Computed values

* Cs3NaTiO4 [Pnma]: HSE06 hybrid DFT computed VBM–CBM gap 4.51 eV
* InTiO(PO4) [Pna21]: HSE06 hybrid DFT computed VBM–CBM gap 2.31 eV